Simulation summary

compound  space group  case  method  result
1T-TaS2  P-3m1  -  rev-vdW-DF2  D(E) averaged from about 0.4 eV below to about 0.4 eV above EF 0.471 states/eV per atom
U2PN2  P-3m1  Se substituting for P, 1 in 6  PBEsol  D(E) averaged from about 0.4 eV below to about 0.4 eV above EF 1.754 states/eV per atom; spin polarization around the Fermi energy 32.75 %; total spin magnetic moment of the cell 9.71 μ_B; maximum local spin moment 0.659 μ_B
Au5PdCa6  C2/m  Ba_Ca center (next to 6 Au and 2 Pd), site fraction 1/18  r²SCAN  D(E) averaged from about 0.4 eV below to about 0.4 eV above EF 0.549 states/eV per atom
La2YNi  P4mm  Pt substituting for Ni, 1 in 8  HSE06  D(E) averaged from about 0.4 eV below to about 0.4 eV above EF 0.957 states/eV per atom